GdNi2As2 (I4/mmm) by r²SCAN → permittivity at 633 nm (ε1) -0.97, permittivity at 633 nm (ε2) 15
Y4Mg3Pd intermetallic (P4/mmm, No. 123) by r²SCAN → permittivity at 633 nm (ε1) -3.0, permittivity at 633 nm (ε2) 14
Sc3Hf4Zr intermetallic (Pmm2, No. 25) by r²SCAN → permittivity at 633 nm (ε1) 3.8, permittivity at 633 nm (ε2) 22
CuAl (I41/amd) by r²SCAN → permittivity at 633 nm (ε1) -22, permittivity at 633 nm (ε2) 16
Sr2AgGe2Si (Fmmm, No. 69) by r²SCAN → permittivity at 633 nm (ε1) 13, permittivity at 633 nm (ε2) 15
Li5URh6 intermetallic (Cmmm, No. 65) by r²SCAN → permittivity at 633 nm (ε1) -3.2, permittivity at 633 nm (ε2) 25
ordered TiIn0.2Ga0.8 (P4/mmm, No. 123) by r²SCAN → permittivity at 633 nm (ε1) 2.6, permittivity at 633 nm (ε2) 18
FeCuAl2 intermetallic (P4/mmm, No. 123) by r²SCAN → permittivity at 633 nm (ε1) -1.8, permittivity at 633 nm (ε2) 17